[r²SCAN+rVV10] OH-terminated α-cristobalite SiO2(101) with 4.9 single Si-OH groups per nm², band of the C-H stretch of CH3 bonded to N (the lower in wavenumber of 2 such; 4 modes per cell) at the reacting site after the step O-SiMe3* + Sn(NMe2)4 → O-Sn(NMe2)3* + SiMe3(NMe2) (earlier: SiMe3(NMe2) binds at O-H and loses NMe2 as HNMe2), in-plane cell area of 1.6 nm² (remark: such values missed their lab check in r2SCAN+rVV10; the product may have lower forms): position of the band's lowest-lying mode in the harmonic approximation = 2931 1/cm, harmonic frequency ω of the band's highest-frequency mode = 2949 1/cm
[HSE06 on r²SCAN geometries] non-crystalline Ga-Zn oxide of metal composition Ga:Zn = 2:1, Ga atom (neighbours O at 1.84, 1.91, 1.91, 1.96 and 2.06 Å; nearest metal Zn at 2.82 Å; 4.31 Å from the defect) at an O vacancy holding one H (charge 0; as H on metal; the missing O was bonded to 2 Ga and 1 Zn; nearest metals Ga at 1.7 Å, Ga at 1.9 Å, Zn at 2.0 Å, Zn at 3.1 Å and Ga at 3.3 Å) (remark: not checked against measurements; a learned potential made the glass; it may ionize in a larger cell; this method's Ga and In couplings were 30 to 70% too small in two measured radicals; the isotropic part lacks core polarization; this form is never the stable one in HSE06): isotropic ⁶⁹Ga hyperfine interaction A_iso = 93.0 MHz, principal hyperfine parameter Aii(⁶⁹Ga), smallest by absolute value = 90.0 MHz, intermediate-magnitude principal value of the ⁶⁹Ga hyperfine tensor = 90.0 MHz, principal value of A(⁶⁹Ga) with the largest magnitude = 98.0 MHz
[ωB97X-D3(BJ)] addition reaction Ir(acac)(g) + CH4(g) → IrH(acac)(CH3)(g), acac: acetylacetonate: C–H distance in the product (broken bond) = 2.46 Å, MBO of the broken C–H bond in the product = 0.00, r_Ir–C (new bond, product geometry) = 1.90 Å, Ir-C Mayer BO (bond formed, product) = 1.26, r_Ir–H (new bond, product geometry) = 1.57 Å, Ir-H Mayer BO (bond formed, product) = 0.96
[r²SCAN+rVV10] amorphous HfO2 with 6.7 OH/nm², band of the O-H stretch of hydrogen-bonded OH bonded to two Hf (the lower in wavenumber of 2 such; one mode per cell) at the reacting site after the step O-H* + O-HfCl3* → (O)2HfCl2* + HCl (earlier: HfCl4 binds at O-H and loses Cl as HCl), in-plane cell area of 1.2 nm² (remark: such values missed their lab check in r2SCAN+rVV10; one small patch, and a learned potential made the glass; the product may have lower forms): harm. freq. = 3561 1/cm, ω_harm (D in place of H) = 2594 1/cm
[finite-field PBEsol] fully passivated Si(100)-2×1 with one OH on each dimer atom along one side of the row and one H on each along the other, those unreacted O-H bonds that were held in place (1 per cell) around the step O-H* + HfCl4 → O-HfCl3* + HCl, in-plane cell area of 1.2 nm² (remark: not checked against measurements; each bond is taken as a local mode): summed IR stretch intensity (before the step, E ⊥ surface) = 17 km/mol
[r²SCAN+rVV10] O/NiSi(010) (coverage 7.1 atoms nm⁻², clean starting surface, Pnma cell with b shortest), surface area of 1.13 nm² per cell (remark: a rebuilt layer, which a real surface needn't reach; the starting surface has a lower form): E_vac − EF = 5.49 eV, change in work function from the unmodified surface = 0.71 eV
[r²SCAN ΔSCF on HSE06 geometries] amorphous Al2O3 on amorphous InGaZnO4, O atom (bonded to 1 H at 0.98 Å, 1 Ga at 1.92 Å and 2 In at 2.23 to 2.47 Å; bonded to the added H; 5.8 Å into the amorphous InGaZnO4 from the interface) at C on O's site with added H (charge +7; 4.6 Å into the amorphous InGaZnO4 from the interface) in a stack (remark: atoms' shifts narrowly missed their lab check; one small model of the interface; includes a wider rearrangement of the stack; an unsure alignment; atoms move off their sites): O 1s XPS peak shift toward higher binding energy from the average position inside the amorphous InGaZnO4 before the defect is introduced = 2.54 eV
[HISS] O vacancy in amorphous Sn–Zn–O with a cation ratio Sn:Zn of 2:1, EF at the CBM, referenced to ½O2 (remark: a learned potential made the glass; not checked against measurements): site-to-site variation (standard deviation) of ΔHf for the defect with charge +2 = 0.73 eV
[rev-vdW-DF2] chlorine transfer to the surface (SiH3Cl* → SiH3* + Cl*) on tetragonal WSi2(112) with Si termination and an initial Si adatom density of 14.5 nm⁻², in-plane cell area 1.24 nm² (remark: the search may have missed a lower arrangement of the layer): length of the breaking Si-Cl bond in the transition state = 2.29 Å, absolute value of the transition-state imaginary frequency, frozen slab = 150 1/cm, net Bader charge of the adsorbate at the transition state = -0.18 e, ZPE correction to the forward barrier = -0.02 eV
[transition-state theory on RPBE//r²SCAN+rVV10] Si0.5Ge0.5(100)-(2×1) with its dimer atoms each bearing one H, etch step H2O2(g) → H2O (near the surface, with no covalent bond to it) + O (on its neighbour Si and a further Si), with the surface's Si-Si parted (the first reaction of H2O2 near the Ge-Si back bond of (*Si)2(*SiH)GeH), near the site: one Si atom starts bonded to Si at 2.35, Ge at 2.38, Ge at 2.40, Ge at 2.41 Å, 1.22 nm² cell (remark: r2SCAN+rVV10 missed its lab check on barriers; another bond may react more easily; one random arrangement of the alloy): log10(rate/s⁻¹) per free site, from the gas at 1 Torr and 25 °C = -12.0, log10(rate/s⁻¹) per free site, from the gas at 1 Torr and 250 °C = -5.8, log10(rate/s⁻¹) per free site, from the gas at 1 Torr and 600 °C = -2.3
[HSE06 hybrid DFT] tetragonal (P42/nmc) Hf0.5Zr0.5O2 with La on 6.25% of the cation sites and H on 3.12% of the anion sites, stress-free, one quasi-random Hf15Zr15La2O62H2 cell (remark: not checked against measurements; the tetragonal cell is distorted, and is tetragonal only on average): ⟨ε∞⟩ = 4.58
[HSE06 hybrid DFT] Hf0.5Zr0.5O2:Ba,Ta (3.12 and 6.25 cat%, respectively) in the monoclinic P21/c phase, no applied stress, one SQS realization with cell contents Zr15Hf14Ta2BaO64: direction-averaged clamped-strain static permittivity = 20.0, smallest principal component of the clamped static dielectric tensor = 16.3, intermediate principal component of the static permittivity tensor (clamped) = 21.1, maximum principal value of the clamped static dielectric tensor (constant strain) = 22.6
[B2GP-PLYP-D3(BJ)//ωB97X-D3(BJ)] the gas-phase dissociative electron attachment e⁻ + VCl3(NEt2) → VCl2(NEt2) + Cl⁻ (remark: not checked against measurements; spin-contaminated; a structure keeps a stray imaginary mode): thermochemical onset at 0 K = -0.76 eV
[r2SCAN meta-GGA] molybdenite (MoS2) (space group #194), Mo vacancy adjacent to P incorporated on the S sublattice, 2H polytype, at the measured lattice, charge -3, C1 but nearly Cs symmetry, local vibrational mode: the highest of 2, mainly a stretch of S-P (remark: the structure may be metastable in r2SCAN): mode kinetic energy fraction on S at 2.08 Å from the defect's P = 0.49, mode kinetic energy fraction on the defect P = 0.46, mode KE fraction on one Mo (2.46 Å from defect P) = 0.02, angle between the c axis and the displacement of the defect P atom = 20 °
[HSE06 hybrid DFT] wurtzite GaN (space group P63mc), Fe on Ga's site next to interstitial F, net spin 3 μB at charge +1 and 4 μB at charge 0, in a metastable form at charge 0 (remark: the same atoms are lower as another defect; may be a broken-symmetry spin state; the pair isn't bound at some charges; such values missed their lab check): accepting-mode phonon energy ħΩ for charge state +1, along the +1/0 configuration coordinate = 29 meV, structural relaxation energy of the q = 0 state from the atomic positions of the q = +1 state = 0.77 eV, HR factor, q = 0, starting at the q = +1 geometry = 22, accepting-mode phonon energy ħΩ for charge state 0, along the +1/0 configuration coordinate = 31 meV, photoluminescence linewidth at 0 K for recombination of a conduction-band electron with the defect in charge state +1 = 0.43 eV
[PBEsol on r²SCAN+rVV10 geometries] short-circuited Al(111)/wurtzite Al0.67Sc0.33N(0001)/Al(111) capacitor, 8 cation planes thick, ordered alloy with zigzag chains of the rarer cation, fcc Al strained to fit the film, abrupt single-domain model, polarized from bottom to top, with one N vacancy in the outermost layer at the top interface, one per 55 Å², neutral cell (remark: not checked against measurements; an electrode reconstructed): uncorrected energy cost of creating a vacancy, taking N2 at 0 K as the reference state = 3.55 eV